formula & symmetry & functional & DOS within ~0.4 eV of E_F [states/eV per atom] \\
\hline
HfTiVN4 & Cmc2_1 & HISS & 0.080 \\